When Ga4AlSb5 [R3m] is calculated with DFT-PBE, the heat of formation is -0.2 eV per atom.

We ran DFT-PBEsol on Ga2In4As3P3 [P1, triclinic] (remark: doubtful: it relaxed to a cell whose proportions differ from the given one's by over 8%) and found that its calculated E_g is 0.2 eV.